DFT results

According to r2SCAN+SOC, neutral V_N in Ti2NAs in P63/mmc (32-atom supercell, referenced to the pure elements) (remark: doubtful: it includes the strain energy of another functional's geometry) has a defect formation enthalpy ΔHf of 4.6 eV.
At the DFT (PBEsol) level, a neutral Al-on-Au antisite (5-fold site) in La2IrAu3Al4 in P-4m2 (30-atom cell, from the pure elements) shows a defect formation enthalpy ΔHf of 1.1 eV.
According to DFT-LDA, neutral V_Ti (next to 1 Sn and 11 Ti) in Ti8Sn in I4/mmm (27-site supercell, μ_Sn at the Sn-rich limit) (remark: doubtful: it includes the strain energy of another functional's geometry) has a defect formation enthalpy ΔHf of 2.6 eV.
At the DFT-LDA level, Hf2IrAl3(10-10) surface in P63/mmc (9.0 Å slab) (remark: doubtful: it includes the strain energy of another functional's geometry) shows a surface energy of 2.0 J m-2.